Simulation summary

| formula | space group | case | method | remark | result |
|---|---|---|---|---|---|
| OH-terminated α-cristobalite SiO2(101) with 4.9 single Si-OH groups per nm² | - | band of the antisymmetric deformation of CH3 bonded to Al (6 modes per cell) at the reacting site after the step O-SiMe3* + [AlMe2(OiPr)]2 → O-Al2Me3(OiPr)2* + SiMe4 (earlier: SiMe3(NMe2) binds at O-H and loses NMe2 as HNMe2), slab model with a cell area of 1.6 nm² | rev-vdW-DF2 | not checked against measurements; the product may have lower forms | absolute IR intensity A per cell (E-field perpendicular to the surface) 2.5 km/mol |
| diamond cubic Si | Fd-3m | interstitial O paired with a substitutional Au atom, total magnetic moment 1 μB for q = 0 and 0 μB for q = -1 | HISS + one-dimensional multiphonon theory with HSE06 coupling | other routes probably dominate; such values missed their lab check badly, and real capture can be far faster | electron-capture cross section of the 0 charge state at room temperature, direct multiphonon process 1e-20 cm² |
| Si vacancy near the interface of ZrO2/SiO2 on (001)-oriented Si | - | interface 1 (upper (001) face of Si, against SiO2), 1.7 Å into the Si, site coordinated by 4 Si, EF at VBM of Si, Si reference | HISS | one site in one model; a nearby site is lower; a lower state of another sort isn't counted; includes a wider rearrangement of the stack; not converged with the cell's size; not checked against measurements | defect formation energy in charge state -2 6.29 eV |
| monoclinic HfO2 | P21/c | N on O's site next to interstitial Cu, charge -1, spin 1/2, on the O site with 4 Hf at a mean 2.20 Å, about C1 symmetry, nucleus: O with 4 Hf at 2.06 to 2.34 Å and 1 Cu at 2.24 Å, 2.24 Å from the atom with the most spin | DD-PBE0 on HSE06 geometries | this charge is never the stable one | ¹⁷O isotropic hyperfine coupling constant -42.9 MHz; axial component of the ¹⁷O hyperfine tensor, (A∥ − A_iso)/2 -9.48 MHz; CQ(¹⁷O) 1.20 MHz; spin density integrated over the atom's Voronoi cell 0.069 electrons |